SiH3CH3 adsorbed on Si-terminated PtSi(011) (axes b < a < c) precovered with 4.4 PF3 per nm², 1.58 nm² cell
functional: rev-vdW-DF2
remark: the layer rearranges into a lower form than its reference; the search may have missed a lower arrangement of the layer
d(C–H) in the adsorbate: 1.10 Å
d(C–Si) in the adsorbate: 1.88 Å
longest intra-adsorbate Si-H bond length: 1.51 Å